DFT results

According to r²SCAN+rVV10, H2 adsorbed on a full inhibitor layer of acetic acid (bound by AcOH → C2H3O2* + ½ H2; 7.2 per nm²) on bare Pt(111) (1.67 nm² cell) (remark: a bond of the adsorbed molecule is much longer than in the gas) has a shortest adsorbate–surface H–Pt distance (H of the adsorbate, Pt of the surface) of 1.69 Å, a largest adsorption-induced H–H bond stretch in the molecule of 22 % and a net Bader charge of the adsorbed molecule of 0.12 e.